DFT results

Compound  Symmetry  Case  experiment  Functional  Remark  Result
AlCrP₂O₂N₄  Pmc2₁  -  -  HSE06 hybrid DFT  -  calculated band gap Eg 3.79 eV
CuGaGe₂P₄  I4̄2m  -  -  HSE06 hybrid DFT  -  volume per atom 19.4 Å^3/atom
cinnabar HgTe  P3121  (11-22) surface  -  r2SCAN meta-GGA  -  surface energy per unit area 0.22 J/m^2
B₆TeO₁₂(0001) slab  R3̄  -  -  r2SCAN meta-GGA  may be polar  surface energy per unit area 0.75 J/m^2
willemite-II Si3N4  I-43d  (100) surface  Si3N4 (phase not stated): mean surface energy = 1.8 J/m² (powder, clean, not oxidised)  r2SCAN meta-GGA  -  surface energy per unit area 2.88 J/m^2
Mg4ZnTi15N20  P4/m  -  -  r2SCAN meta-GGA  -  E_form -1.70 eV atom⁻¹
BaCaTaN3  Cc  carriers: electrons, per-atom: 0.05  -  r2SCAN meta-GGA  -  r2SCAN superconducting transition temperature at a doping of 0.05 electrons per atom 10.3 K; r2SCAN-based critical temperature for superconductivity in anisotropic theory under n-type doping of 0.05 electrons per atom 10.9 K; logarithmic average phonon frequency ω_log at a doping of 0.05 electrons per atom in r2SCAN 17.3 meV
NaSbTe2  R-3m  carriers: electrons  -  a thermal average over PBEsol's bands (fitted to HSE06's, with spin-orbit coupling)  -  HSE06 conductivity effective mass of electrons 0.183 m_0
AgCd2InS4  Cm  -  -  Boltzmann equation in r²SCAN+rVV10  -  wave-like tunneling fraction of the lattice thermal conductivity at 300 K from the Boltzmann transport equation with r2SCAN 9.43 %; lattice thermal conductivity anisotropy ratio κ_max/κ_min at 300 K (BTE, r2SCAN) 1.70; 300 K lattice thermal conductivity (LTC) in the lowest-κ direction from r2SCAN Boltzmann transport calculations 0.92 W/(m·K); mean fractional phonon linewidth at T = 300 K from r²SCAN Boltzmann transport calculations 3.30 %; mean κ_lat at T = 300 K obtained by solving the phonon Boltzmann equation with r2SCAN force constants 1.14 W/(m·K); average κ_lat (r2SCAN+vdW, 300 K, grain size 20 nm) 0.760 W/(m·K)
ZnGa₂Te₂Se₂(100) slab  C2  -  -  r²SCAN+rVV10  -  surface energy per unit area 0.56 J/m^2
SnGe₂O₆(101) slab  P4₂/mnm  -  -  r2SCAN meta-GGA  -  surface energy per unit area 0.96 J/m^2
YSc₂Al₉H₈  Cm  no spin  -  r2SCAN meta-GGA  -  E_form -0.19 eV atom⁻¹
KNa₄Ca₄(AsO₄)₄F  I4/m  -  -  HSE06 hybrid DFT  -  calculated band gap Eg 5.61 eV
Rb₂Nb₃W₃O₁₄F₄  Pmm2  -  -  optB86b-vdW  -  E_form -2.64 eV atom⁻¹
KNa₃InGa₃BiSb₁₅(100) slab  Pm  -  -  r²SCAN+rVV10  may be polar  surface energy per unit area 0.57 J/m^2
Sr6NiIn2  P-62m  -  -  r2SCAN meta-GGA  -  avg. imaginary dielectric constant from band-to-band transitions (800–2500 nm) 31.5; ⟨σ_abs⟩/V over the 700–1350 nm band for a small sphere in H₂O 6.8 μm² per μm³; ⟨σ_abs⟩/V over the 400–700 nm band for a small sphere in H₂O 35.0 μm² per μm³
InMoTe₃  Pm  -  -  r²SCAN+rVV10  -  magnetic moment 0.00 μ_B/atom
Co₄Ge₃Sb₆Te₃  R3̄  temperature: 300, bands: hse06, carriers: electrons, doping: 19  -  strained cells' levels (r²SCAN, without spin-orbit coupling)  -  deformation potential constant E1 for electrons 2.1 eV
KCuIn₂O₄  P3̄m1  temperature: 300, grain: 50  -  Boltzmann equation in the hybrid HSE06  -  average κL at 300 K (HSE06, BTE) 9.47 W/(m·K); phonon thermal conductivity κph in the direction where it is lowest, from the Boltzmann equation with HSE06 at 300 K 6.34 W/(m·K); highest-to-lowest directional ratio of lattice thermal conductivity κl at 300 K obtained by solving the BTE with HSE06 1.74; average phonon linewidth-to-frequency ratio at 300 K from the Boltzmann transport equation with HSE06 1.79 %; off-diagonal share of the lattice thermal conductivity at 300 K in an HSE06 BTE calculation 2.16 %; directionally averaged HSE06 κL at 300 K with 50 nm grains 5.4 W/(m·K)
CaHg(O₂)₂  P2₁/c  -  -  G₀W₀@r²SCAN  -  calculated G₀W₀ quasiparticle gap to which the spectrum is aligned 2.54 eV; calculated Eg^G₀W₀ 2.54 eV
Cu2NiTiO4  P2/m  gap: HSE06, wavelength: 589, thickness: 500  -  r²SCAN+U with independent particles and HSE06's gap  -  spread of the absorption onset energy E_onset between polarisations 0.34 eV; absorption coefficient at 589 nm 0.00 per μm; photovoltaic efficiency limit for an absorber thickness of 500 nm 16.0 %; ion-clamped dielectric constant within the independent-particle approximation (IPA) 6.33
MgP4  P41212  -  -  r²SCAN+rVV10  -  E_form -0.40 eV atom⁻¹
Mn2FeNiB2  Fmm2  -  -  r2SCAN meta-GGA  -  E_form -0.21 eV atom⁻¹
PbAl₂O₄  Ama2  -  -  r2SCAN meta-GGA  -  calculated band gap Eg 4.18 eV
CuHgZnInTe4  I-4  temperature: 300  -  r2SCAN meta-GGA  -  r2SCAN BTE lattice thermal conductivity along c at 300 K 2.24 W/(m·K)
SnO2  Pnma  -  SnO2 (P42/mnm): shear modulus = 98 GPa (polycrystal, 293 K), Young's modulus = 263 GPa (298 K)  r2SCAN meta-GGA  -  elastic shear modulus 53 GPa; E 130 GPa
CmO2  Fm-3m  -  -  r²SCAN, Reuss's bound at 300 K  -  bulk modulus in the Reuss approximation at T = 300 K from the r2SCAN meta-GGA 157.5 GPa
LaBiTe  P4/nmm  -  -  r2SCAN meta-GGA  -  D_calc 7.95 g/cc; energy relative to competing phases -78 meV per atom; cohesion energy 4.24 eV atom⁻¹; density of states at the Fermi level 0.10 per eV per atom
InRh₃S₆  I4₁/amd  temperature: 900, bands: hse06, carriers: holes, doping: 19  -  strained cells' stresses (r²SCAN+rVV10)  -  longitudinal (P-wave) modulus fed into AMSET 139 GPa
LaZnSbO  P4/nmm  -  -  HSE06 hybrid DFT  -  calculated lowest direct bandgap 0.57 eV
InGeF₆  R3̄  -  -  r²SCAN+rVV10  -  volume per atom 13.4 Å^3/atom
SrCu₂Ge₂(103) slab  I4/mmm  -  -  r²SCAN+rVV10  -  WF 3.70 eV